DFT-r2SCAN predicts that Zn segregated at the fcc Rh Σ5 (310)[001] symmetric tilt GB (1.09 solute atoms per nm²) (remark: this method missed its lab check) has a most negative segregation energy among the sites, from the most stable site in bulk Rh (negative = attractive) of -0.15 eV.
HISS predicts that Al on Si's site near the interface of nitrided SiO2 on the polar faces of 4H-SiC (0.5 Å into the 4H-SiC from interface 1, the Si face, (0001), of 4H-SiC against nitrided SiO2) (remark: one site in one model; the same calculation in HSE06 missed its lab check) has an E(0/-1) − EV in terms of the 4H-SiC valence band edge of 0.37 eV.
RPBE on r²SCAN geometries predicts that vacancy-mediated migration of Si in tungsten (No. 223) (on W's site, paired with a vacancy of W) (remark: not checked against measurements) has an Em in the (001) plane of 2.51 eV, an upper bound on the 3D migration barrier of 2.65 eV, a highest saddle-point energy for solute jumps, relative to the most stable solute–vacancy pair of 1.31 eV and a solute–vacancy binding energy (positive = attractive) of 0.26 eV.
r²SCAN-D4//ωB97X-D3(BJ) predicts that the formation of Ta(CH₃O)₄(HCHO) and NH₃ from Ta(CH₃O)₅ and NH₂ via gas-phase abstraction (remark: the same calculation in ωB97M-V missed its lab check on activation energies) has an activation enthalpy at 298 K relative to the separated reactants on the doublet surface of -53.3 kJ/mol.
DFT-r2SCAN predicts that an In atom (with a share of the trapped electrons; neighbours O at 2.14, 2.22, 2.22 and 2.29 Å; nearest metal In at 3.04 Å; 1.91 Å from the defect) at an O vacancy (charge 0; the missing O was bonded to 4 In; nearest metals In at 1.9 Å, In at 2.0 Å, In at 2.4 Å, In at 2.5 Å and In at 3.6 Å) in amorphous In₂O₃ (a-In₂O₃) (remark: a learned potential made the glass; it may ionize in a larger cell) has a Δns in the atomic sphere relative to the same atom without the defect of 0.16.
binary-encounter-Bethe (BEB) theory on G0W0 levels//ωB97X-D3(BJ) predicts that gaseous RuClBr (name: bromochlororuthenium) (remark: not checked against measurements) has a total electron impact ionisation cross-section at 100 eV of 12.7 Å², a total electron impact ionisation cross-section at 200 eV of 9.89 Å², a total electron impact ionisation cross-section at 500 eV of 5.74 Å² and a total electron impact ionisation cross-section at 1000 eV of 3.46 Å².
LC-ωPBE-D3(BJ)/SMD//B3LYP-D4 predicts that H₃O⁺-mediated In–P bond hydrolysis in InCl₂(H₂O)–PH₂ (InP cluster model) in aqueous solution (3 further explicit waters, etchant at 1 mol/L, hydrolysis) (remark: this method missed its lab check; includes the metal's uptake of water; the metal may hold too few waters) has a free energy of the first TS referenced to the isolated reactants, 2 H transferred, T = 25 °C of 53.9 kJ/mol.
RPBE//rev-vdW-DF2 predicts that the loss of one O atom from adsorbed HCHO to the Ir(111) surface, leaving CH₂* and O*, at a PF₃ precoverage of 2.9 per nm² (1.03 nm² cell) has a forward activation barrier from the adsorbed reactant of 1.09 eV and an ETS(covered) − ETS(clean), both relative to the gas phase of 0.14 eV.
DD-r²SCAN gives a Hᵢ-N_{O} pair in monoclinic gallium oxide (on the O site with 3 Ga neighbours at a mean 1.87 Å, net spin 1 μB at charge +1 and 0 μB at charge 0, in a metastable form at charge 0) (remark: one charge is never the lowest (negative U); the host also self-traps holes; such values missed their lab check) an Eem for hole capture at q = 0 (vertical, if radiative) of 2.33 eV and a vertical hole photoionization energy of the defect in charge state +1 of 4.66 eV.
r²SCAN+rVV10 + SOC gives isolated Si adatom on an unsupported 1T-PtSe₂ monolayer (remark: the same atoms are lower as another defect; such values missed their lab check) an E(0/−) - E_VBM of 1.06 eV, an E_CBM - E(0/−) of 0.34 eV and an absolute (0/-1) transition level (vacuum level = 0) of -4.70 eV.
DFT-HSE06 gives Rh_{Ge} in rutile germanium dioxide (remark: less sure for a partly filled d or f shell; the host's gap may be too narrow) an E(+/0) - E_VBM of 0.67 eV, an E_CBM - E(+/0) of 3.10 eV, an E(0/−) - E_VBM of 1.92 eV and an E_CBM - E(0/−) of 1.85 eV.
LC-ωPBE-D3(BJ)/SMD//B3LYP-D4 predicts that the aqueous cleavage of the Zn-O bond of Zn(OH)(H2O)2-OIn(OH)2(H2O) (a cluster model of an oxide of In, Ga, Zn or Sn, such as IGZO or ITO) by H2O2 (keeping its O-O bond) (3 further explicit waters, etchant at 1 mol/L, a path on which the metal first binds the new group) (remark: this method missed its lab check; the change with temperature is unreliable; the metal has fewer neighbors than in many solids, so may react far more easily than its film; the metal may hold too few waters; ωB97M-V's barriers on metals are below measured ones; forms with a further bridge, which can be much lower, were left out) has a log10 of the pseudo-first-order Eyring rate constant per bond in s⁻¹ at 80 °C and 1 mol/L etchant of 6.9.
LAK on r²SCAN geometries gives an O vacancy holding one H (charge 0; as H on metal; the missing O was bonded to 3 In; nearest metals In at 1.8 Å, In at 2.0 Å, In at 2.2 Å, Zn at 3.1 Å and Zn at 3.3 Å) in amorphous InGaZnO₄ with a low mass density of 4.75 g cm⁻³ (remark: not checked against measurements; a learned potential made the glass; it may ionize in a larger cell; this form is never the stable one in HSE06) a root-mean-square width of the entire electron spin resonance spectrum arising from indium, gallium and hydrogen hyperfine interactions of 301.8 mT, an rms EPR linewidth ΔB_rms (whole pattern, In, Ga and H hyperfine structure, top-contributing nucleus left out) of 150.5 mT and an unpaired-spin participation ratio relative to the cell size (about 170 atoms) of 0.053.
ωB97M-V//ωB97X-D3(BJ) predicts that the gas-phase dissociative electron attachment e⁻ + SnCl3(hfac) → SnCl2(hfac)⁻ + Cl (hfac: hexafluoroacetylacetonato) (remark: not checked against measurements) has a thermodynamic threshold (T = 0 K) of -0.86 eV.
rev-vdW-DF2 on r²SCAN+rVV10 geometries gives the reaction Si-O + CH3OH → Si-OCH3 + H-O of one molecule with one Si-O bond in Si₃₆O₇₅H₆ model of amorphous SiO₂ with a 1:6 OH-to-Si ratio (mean over 3 typical bonds) (remark: barely checked against measurements; the glass is a bond-switching model; probably about 0.2 eV too low, to judge by coupled cluster on molecules; at some sites a higher saddle may lie on the way) a barrier to reaction from the molecule's energetically most favourable state beside the bond of 1.81 eV.
r²SCAN ΔSCF on HSE06 geometries predicts that an added N atom (bonded to 1 O at 1.46 Å, 1 In at 2.08 Å and 2 Hf at 2.16 to 2.52 Å; 0.4 Å into the amorphous In2O3 from the interface) at an O vacancy with 2 N in place of 2 O beside it (charge +2; 0.6 Å into the amorphous In2O3 from the interface) in a stack of all-amorphous HfO₂-on-In₂O₃ stack (remark: atoms' shifts narrowly missed their lab check; one small model of the interface; includes a wider rearrangement of the stack) has a XPS binding energy of N 1s from the valence-band edge of amorphous In₂O₃, with single-line calibration to experiment of 396.34 eV.
LAK on r²SCAN geometries gives an O atom (bonded to 2 In and 2 Zn; 3.69 Å from the defect) at an O vacancy holding two H (charge 0; as one H on metal and a hydroxyl; the missing O was bonded to 2 In and 1 Ga; nearest metals Ga at 1.9 Å, In at 2.3 Å, In at 2.5 Å, Zn at 3.2 Å and Zn at 3.8 Å) in amorphous In-Ga-Zn-O (In:Ga:Zn = 5:1:6) (remark: such values missed their lab check; a learned potential made the glass; it may ionize in a larger cell) an electric quadrupole coupling constant C_Q of the O-17 nucleus of -2.45 MHz.
DFT-r2SCAN gives zinc blende AlN with Ga on 16.7% of the cation sites and La on 16.7% of the cation sites (stress-free, one quasi-random Al32Ga8La8N48 cell) (remark: not checked against measurements) an a-axis length of 4.582 Å.
LAK with a full core hole on r²SCAN geometries gives an O atom (of a hydroxyl; neighbours Ga at 1.90 Å (which has 5 O), In at 2.09 Å (6 O); H at 0.983 Å; 0.98 Å from the defect) at interstitial H (charge +1; as a hydroxyl; nearest metals Ga at 2.5 Å, Ga at 2.6 Å, Ga at 2.6 Å, Zn at 2.7 Å and In at 2.8 Å) in amorphous In-Ga-Zn oxide (In:Ga:Zn = 2:3:1) (1 eV broadening, energy scale calibrated to ZnO's measured peak) (remark: not checked against measurements; a learned potential made the glass) an O K-edge absorption cross section at the 1st of 2 peaks of 0.79 Mb and an O K-edge absorption cross section at the 2nd of 2 peaks of 1.21 Mb.
DFT-r2SCAN gives barium fluoride (No. 225) (fluorite-type structure, in shear on (001) along [110], other stresses relaxed) (remark: past the first instability in r2SCAN) a F–F distance for the most elongated F–F neighbor pair under 24.5% shear strain of 3.473 Å, a F–F distance for the most elongated F–F neighbor pair under 28% shear strain of 3.607 Å and a F–F distance for the most elongated F–F neighbor pair under 31.5% shear strain of 3.759 Å.
optB88-vdW//rev-vdW-DF2 predicts that the reaction Ru(CH2CHCHCH2)(PhEt)* + O* → Ru(PhEt)* + CH2CHCHCH2O* on Ru(10-15) precovered with 5.9 O per nm² (1.69 nm² cell, PhEt: ethylbenzene) (remark: the same calculation in rev-vdW-DF2 missed its lab check on clean surfaces' barriers; the layer rearranges into a higher form than its reference, and a lower one may exist; the search may have missed a lower arrangement of the layer; only an estimate, as no saddle converged; the clean surface's cell may differ in width; the clean surface's value is doubtful) has an ETS(covered) − ETS(clean), both relative to the gas phase of 1.66 eV.
r²SCAN on HSE06 geometries predicts that vanadium replacing Ti in tetragonal strontium titanate (charge -1, spin 1, about C1 symmetry, nucleus: O with 1 Ti at 1.84 Å, 1 V at 2.03 Å and 2 Sr at 2.67 to 2.69 Å, 2.03 Å from the atom with the most spin) (remark: some of the distortion may be the host's own) has a quadrupolar coupling constant χ of oxygen-17 of -0.90 MHz and an atomic spin population (Voronoi partitioning) of 0.022 electrons.
HSE06 on r²SCAN geometries gives an O atom (bonded to 2 In and 1 Ga; 3.61 Å from the defect) at an O vacancy with one H 2.2 Å away (charge -1; as H on metal; the missing O was bonded to 2 In and 1 Zn; the metals nearest to the vacant site are Zn at 1.7 Å, In at 2.0 Å, In at 2.4 Å, Zn at 2.9 Å and Ga at 3.5 Å) in amorphous In-Ga-Zn oxide (In:Ga:Zn = 2:1:2) (remark: such values missed their lab check; a learned potential made the glass; metals trap two of the electrons, and in HSE06 such forms are almost never as stable as charge +1) an electric quadrupole coupling constant C_Q of the O-17 nucleus of 4.93 MHz.
DFT-r2SCAN predicts that Ir_i in amorphous CaMgSi₂O₆ (charge 0, mean over cells) (remark: a learned potential made the glass) has an atoms-in-molecules charge of Ir in the pre-migration state of -0.29 e, a net magnetic moment (spin) before the hop of 1 μ_B, a distance between Ir and the closest neighboring atom in the initial configuration for migration of 1.93 Å and a lattice strain energy of the amorphous network before the migration jump of 4.41 eV.